Computed values

Li4Ta3NbO12 (space group R3) by DFT (PBE) (remark: doubtful: it includes the strain energy of another functional's geometry) → energy of mixing from LiNbO3 and LiTaO3 in the R3c structure 1.598 meV/atom
ordered LiTa0.5Nb0.5O3 (space group R3) by PET-OMat-S+D3(BJ) (machine-learned potential) → energy of mixing from LiNbO3 and LiTaO3 in the R3c structure 2.590 meV/atom